DFT results

crystal  case  method  remark  result
clean m-HfO2(001)  surface O atom (bonded to 2 Hf, and to C of the adsorbate; 0.2 Å above the adsorbate-free surface's top heavy atom) beside intact adsorbed acetylacetone (enol), surface concentration Γ = 0.95 nm⁻²  PBEsol ΔSCF on r²SCAN+rVV10 geometries  its lab check passed, but had no case like this; the surface is metastable, as it has a lower form; at best metastable, as a reacted form is lower; a bond of the surface opens  O 1s XPS peak position on a binding-energy scale zeroed at the adsorbate-free surface's vacuum level and calibrated with one measured line 537.14 eV; oxygen 1s core-electron binding energy shift (ΔCEBE) from the same level in the substrate 0.96 eV
amorphous SiO2 surface with Si-CH3 species at an areal density of 4.1 nm⁻²  O atom (in CH2O2; bonded to H and C) of reacted HCOOH (turned into C2H5O2 (with CH3 from the slab, on Si)), surface concentration Γ = 0.69 nm⁻²  r²SCAN ΔSCF on r²SCAN+rVV10 geometries  its lab check passed, but had no case like this; one small patch, and a learned potential made the glass; other products may be lower  O 1s XPS peak position on a binding-energy scale zeroed at the adsorbate-free surface's vacuum level and calibrated with one measured line 538.19 eV; oxygen 1s core-electron binding energy shift (ΔCEBE) from the same level in the substrate 0.86 eV; initial-state contribution to the O 1s core-level shift relative to the substrate peak 0.27 eV; final-state contribution to the O 1s core-level shift relative to the substrate peak 0.59 eV